When interstitial C near the interface of SiO2 on 4H-SiC(1-100) (0.9 Å into the 4H-SiC from interface 1, bonded to 3 C at charge +2, bonded to 3 C + 1 Si at charge -4) is calculated with hybrid DFT (HSE06) (remark: one site in one model; includes a wider rearrangement of the stack; the defect moves or rebonds away from this site; this method missed its lab check), the defect level (+1/0) above E$_V$ of a-SiO$_2$ is 3.73 eV and the trap depth below the conduction band of amorphous SiO$_2$, +1/0 transition is 3.74 eV.